Calculated properties

Crystal	Symmetry	System	Functional	Remark	Result
Ir(111)-(2×2) with 0.25 ML of O in fcc sites	-	Br atom (in Br2Si; bonded to Si) of reacted SiBr4 (split into Br2Si (on Ir and O) and 2 × Br (on Ir)), surface concentration Γ = 0.98 nm⁻²	PBEsol ΔSCF on r²SCAN+rVV10 geometries	its lab check passed, but had no case like this; other products may be lower	Br 3d5/2 core-level binding energy (CLBE, Fermi-level reference, aligned to one measured peak) 68.94 eV
MgZn3Se4	P-43m	Ta on Zn's site, an ordered alloy	r²SCAN with HSE06 band edges	a further charge may be stable	highest thermodynamically stable charge state 3 e; q_min (lowest stable charge state) 0.00 e
monoclinic InGaZnO₄	P2/m	Rh_Ga defect, Ga and Zn ordered in rows, charge 0, spin 1, about Cs symmetry, nucleus: Zn with 4 O at 1.97 to 1.99 Å, 3.36 Å from the atom with the most spin, mean of 2 alike	DD-PBE0 on HSE06 geometries	the isotropic part lacks core polarization	⁶⁷Zn isotropic hyperfine interaction A_iso 1.97 MHz; axial component (A∥ − A_iso)/2 of the ⁶⁷Zn hyperfine tensor 0.50 MHz
the reaction Si3H8* → SiH3SiH2* + SiH3* on Si-terminated tetragonal MoSi2(112) precovered with 4.0 N(CH3)2 per nm²	-	1.24 nm² cell	r²SCAN+rVV10//rev-vdW-DF2	the same calculation in rev-vdW-DF2 missed its lab check on clean surfaces' barriers; an adsorbed state may be short-lived; only an estimate, as no saddle converged	Ea,rev (from separately adsorbed products) 2.08 eV
H elimination from SiHN(C(CH₃)(NCH(CH₃)₂))(CH(CH₃)₂)* on Ni/Si-terminated NiSi(010), lattice axes ordered b < a < c, yielding SiN(C(CH₃)(NCH(CH₃)₂))(CH(CH₃)₂)* + H*	-	-	optB88-vdW//rev-vdW-DF2	not checked against measurements; the surface itself rearranges	energy of reaction with all species adsorbed separately -0.41 eV
pristine GaN(101̄0)	-	band of the antisymmetric Ga-N stretch of N bonded to three Ga and Hf (mixed with the symmetric Hf-N stretch of N bonded to three Ga and Hf; the highest in wavenumber of 3 such; one mode per cell) at the reacting site after the step HfCl4 → HfCl3* + Cl*, 1.0 nm² supercell	r²SCAN+rVV10	not checked against measurements; the product may have lower forms	IR intensity per cell with the field normal to the surface 28 km/mol
tetragonal MgZnSe₂	P4̄m2	Fe_Mg defect, alloy with ordered site occupancies	DFT-HSE06	-	shortest Fe–Se bond length, q = 0 2.49 Å; displacement of Fe from the lattice site in charge state 0 0.01 Å
adsorbate-free RuAl(110)	-	ordered monolayer of the phosphonic acid C6H2F5O3P (R-PO(OH)2 → RPO3H* + ½ H2, R = pentafluorophenyl), surface density 2.66 molecules per nm², 1 in each cell	BEEF-vdW on rev-vdW-DF2 geometries	this kind of calculation missed its lab check; r2SCAN+rVV10's magnetism here may be an artefact; such changes were mostly too negative	overlayer-induced change in work function ΔW 0.21 eV
Ru_W–H_ad defect pair in a free-standing trigonal-prismatic (2H) WS₂ monolayer	-	-	rev-vdW-DF2	-	favoured charge state q for EF in the middle of the gap 0.00 e
aqueous conversion of [Sn(NH3)(H2O)4]²⁺ (roughly square pyramidal, singlet) to [Sn(NH3)(H2O)3]²⁺ (seesaw, singlet)	-	stoichiometry completed with H₂O(l)	r²SCAN-D4/SMD//B3LYP-D4 with no outer waters	not checked against measurements	change in standard Gibbs free energy at 25 °C -0.5 kJ mol⁻¹
initially clean Mo(100) with 1.3 N atoms added per nm²	-	recoil ejection of Mo from the surface, one trajectory following a 6.792 eV push of Mo directly away from the surface along its normal, 9 Mo-Mo and 1 Mo-N bonds holding it, 0.60 Å beneath the uppermost atom, 0.79 nm² cell at 0 K	r²SCAN molecular dynamics	-	pull-back force on Mo at 169.25 fs 0.52 eV/Å; pull-back force on Mo at 222.58 fs 0.28 eV/Å
Pt(111)-supported Ta5 cluster	-	most stable configuration found, no reaction with the surface	DFT-PBEsol	the same calculation in r2SCAN+rVV10 missed its lab check; rests on an intact structure that is metastable against reacting with the surface	energy gain per atom on clustering of isolated adatoms (positive if clustering is favorable) -0.35 eV; adatom detachment energy (one atom, final state an isolated adatom) -0.23 eV; energy per atom relative to the bulk metal 0.56 eV; binding energy per atom relative to free atoms (positive = bound) 8.37 eV; energy to split into supported clusters of 3 and 2 atoms 0.46 eV
bilayer of WSiGeN4 (N-Si-N-W-N-Ge-N from the bottom) on WSi2N4 in AbBcBbA CbBaBbC stacking	-	stacking sequence read from the bottom up, capital letters denote anions, lattice-matched by strain	HSE06-D3(BJ) on r²SCAN+rVV10 geometries	not checked against measurements	electrostatic potential difference (vacuum above minus vacuum below) -557.6 mV
β-Si3N4(0001) with 6.0 NH2 and 6.0 NH per nm²	-	band of the rock of NH2 bonded to Si (3 modes per cell) at the reacting site before the step N-H* + Ru(EtCp)(dmpd) → N-Ru(EtCp)* + Hdmpd (dmpd = 2,4-dimethylpentadienyl), 1.5 nm² cell	rev-vdW-DF2	such values missed their lab check in r2SCAN+rVV10	ω_harm (intensity-weighted mean) 863 cm^-1
monoclinic ZrO₂	P2₁/c	nearest-neighbor Hᵢ–Ca_Zr pair, charge 0, spin 1/2, about C1 symmetry, nucleus: Ca with 1 H at 2.21 Å and 7 O at 2.22 to 2.50 Å, part of the defect, 2.5 Å from the atom with the most spin	PBEsol on HSE06 geometries	this charge is never the stable one; the isotropic part lacks core polarization	A_iso(⁴³Ca) 0.72 MHz; anisotropic ⁴³Ca hyperfine constant b (A∥ = a + 2b) -0.99 MHz
Mg_4 on clean C54 TiSi₂(001)	-	lowest in energy among the heaped or upright isomers	r²SCAN+rVV10	the thin slab distorts; the surface is metastable, as it has a lower form	minimum intra-cluster Mg-Mg bond length 2.92 Å; minimum distance to surface Si atoms 2.57 Å; Q_Bader of the cluster 2.64 e; μ_spin(cluster), Hirshfeld 0.0 Bohr magnetons; energy to detach the cluster from the support with its shape held frozen (positive if bound) 3.91 eV
a-InGaZnO (In:Ga:Zn = 4:1:1)	-	O atom (bonded to 1 In and 2 Ga; 2.95 Å from the defect) at an O vacancy with one H 3.2 Å away (charge -1; as H on metal; the missing O was bonded to 2 In, 1 Ga and 1 Zn; the metals nearest to the vacant site are Ga at 1.5 Å, In at 1.9 Å, In at 2.1 Å, Ga at 3.7 Å and In at 3.8 Å)	DFT-r2SCAN	not checked against measurements; a learned potential made the glass; it may ionize in a larger cell; metals trap two of the electrons, and in HSE06 such forms are almost never as stable as charge +1; includes a lasting rearrangement of the glass; without the cell's charged background, about 0.2 eV higher per unit of positive charge; with the core hole its sign may differ	initial-state O 1s core-level binding energy shift relative to the O average in the defect-free film 0.21 eV; ΔEB(O 1s, initial state) with respect to the same site in the defect-free cell -0.04 eV
exit-channel complex of the gas-phase HfHI₃ + SiH₄ → HfH₂I₂ + SiH₃I ligand exchange	-	total electron spin 0	ωB97X-D3(BJ)	-	S − ΣS(free reactants) at 298 K, 1 bar -127.9 J/(mol K); Hirshfeld fragment charge (first reactant) 0.03 e
surface-fluorinated bixbyite In₂O₃(111) (F coverage: 3.4 atoms/nm²)	-	reaction In(tfac)2* + F* → In vacancy + InF(tfac)2(g) (tfac = trifluoroacetylacetonate) at a top In atom (originally bonded to 3 O and 3 F), surface unit cell of 1.78 nm²	HSE06-D3(BJ)//r²SCAN+rVV10	not checked against measurements; a state may be metastable	desorption energy of the volatile etch product 4.94 eV
a-InGaZnO (In:Ga:Zn = 3:2:1)	-	Zn atom (bonded to 4 O; 2.57 Å from the defect) at interstitial H (charge +1; as a hydroxyl; nearest metals Ga at 2.4 Å, Zn at 2.4 Å, Zn at 2.6 Å, In at 2.6 Å and In at 2.7 Å)	LAK on r²SCAN geometries	such values missed their lab check; a learned potential made the glass	zinc-67 quadrupolar coupling C_Q 32.7 MHz
rhombohedral LaAlO₃	-	Wᵢ defect	r²SCAN with HSE06 band edges	a lower state may be missing; spin-orbit coupling matters here, and is left out; less sure for a partly filled d or f shell; r2SCAN misplaces the host's 4f levels; the host's gap may be too narrow	(+2/+1) level relative to the valence band maximum 3.58 eV; (+2/+1) level's depth below the conduction band minimum 1.74 eV; (+1/0) level relative to the valence band maximum 4.05 eV; (+1/0) level's depth below the conduction band minimum 1.27 eV; (0/-1) level relative to the valence band maximum 4.57 eV; (0/-1) level's depth below the conduction band minimum 0.75 eV
gaseous BMe3(OH2)	-	name: aquatrimethylboron	G0W0@ωB97X-D3(BJ)//ωB97X-D3(BJ)	not checked against measurements	binding energy of occupied level 10, counted from the highest, with levels of like energy grouped 21.5 eV; binding energy of occupied level 11, counted from the highest, with levels of like energy grouped 22.7 eV; binding energy of occupied level 12, counted from the highest, with levels of like energy grouped 33.7 eV
MgO	Fm-3m	Pb on Mg's site, net spin 0 μB at charge +2 and 1 μB at charge +1	HISS	such barriers missed their lab check, and real ones can be far lower	electron capture barrier Eb (classical, CCD, initial charge state q = +2) 0.97 eV; activation barrier for capture of an electron at charge +2, Marcus model 0.98 eV; classical barrier to hole trapping by the defect in charge state +1, from configuration-coordinate curves 0.90 eV; Marcus barrier height for hole trapping at the defect with charge +1 0.68 eV
HfZrO₄	Pc	nearest-neighbor Si_Hf–F_O pair, polar orthorhombic phase, Hf and Zr in alternate (001) planes, charge +1, at a 3-fold site of O, C1 symmetry, local vibrational mode: the 3rd highest of 3, mostly of atoms other than the defect's Si and F	RPBE at r²SCAN's lattice	its lab check passed, but had no case like this	harmonic frequency 833 cm^-1